near-interfacial O_i defect in an a-HfO2/a-InGaZn4O7 stack (0.1 Å from interface 2 in a-HfO2, bonded to 1 O for q = +2 and to 2 Hf + 1 In for q = -2) was studied in HSE06 (remark: one site in one model; this method missed its lab check), where its A_iso(17O) of the atom with the highest spin population, q = +2 equals -42.8 MHz. Within HSE06, near-interfacial O_i defect in an a-Al2O3/a-InGaZnO4 stack (on the a-Al2O3 side, 0.9 Å from interface 2, bonds: 2 O at charge +2, 3 Al at charge -2) (remark: one site in one model; its depth differs with its charge; this method missed its lab check) is found to have an A_iso(17O) of the atom with the highest spin population, q = +1 of -55.2 MHz.